Formula, Symmetry, Theory, Remark, Formation energy [eV/atom], lab value
Ca3SiO5, P-43m, LDA, -, -3.4, "Ca3SiO5 (phase not stated): formation enthalpy -688.1 kcal/mol (single crystal, 298 K)"
ruthenium monosilicide (RuSi), "Pnma, no. 62", LAK, doubtful: it includes the strain energy of another functional's geometry, -0.5, RuSi (phase not stated): formation enthalpy -84.5 kJ/mol (298 K)
Al5InAs6, "P-31m, no. 162", r2SCAN, -, -0.2, -
Zr2Ti3Ir, "R-3m, no. 166", r2SCAN, -, -0.5, -
Mg6SSe2Te3, "Pm, no. 6", BEEF-vdW, doubtful: it includes the strain energy of another functional's geometry, -1.1, -
Sr2Zn2In2Al3Ga, "C2, no. 5", r2SCAN+rVV10, -, -0.3, -
WSi3C4, "Amm2, no. 38", MACE-MPA-0 (machine-learned potential), -, 0.1, -
Mo6B3C, "Amm2, no. 38", MACE-MPA-0 (machine-learned potential), -, -0.2, -
LiNi7, "Fm-3m, no. 225", PBEsol, -, 0.0, -
CuAgGaBO4, "I-4, no. 82", RPA@r2SCAN, -, -1.5, -
Fr2Na6Te3Se, "Fmm2, no. 42", PBEsol, -, -0.9, -
HgSn4SeTe4, I4mm, r2SCAN+rVV10, -, -0.3, -
lithium nitrate (LiNO3), "R-3c, no. 167", PBEsol, -, -1.1, formation enthalpy -482 kJ/mol (298 K)
InGa3P2Bi2, "P-4m2, no. 115", PBEsol, -, 0.0, -
Sr2Au3Ge, "R-3m, no. 166", HSE06, -, -0.5, -
Ga3AlAs3N, "Pmm2, no. 25", PET-OMat-S (machine-learned potential), -, -0.3, -